| Compound | Symmetry | Functional | E_form [eV atom⁻¹] |
|---|---|---|---|
| Al4Ni13Pd2Ta | P4_2/m | DFT-r2SCAN | -0.4 |
| AsCa2Cd2Ge2LaO12 | Ibca | DFT-r2SCAN | -2.3 |
| CsNa2P11 | R32 | DFT-r2SCAN | -0.3 |
| As2O7W | P2_1/c | DFT-r2SCAN | -1.6 |
| Ba2HfO7RbTa | P4/mmm | DFT-r2SCAN | -3.2 |
| Bi3Cu7Sn6 | R-3m | DFT-r2SCAN | 0.1 |
| AlAu2Mn | Fm-3m | DFT-r2SCAN | -0.4 |
| AgCu3Mo2Te8 | C2 | DFT-r2SCAN | -0.1 |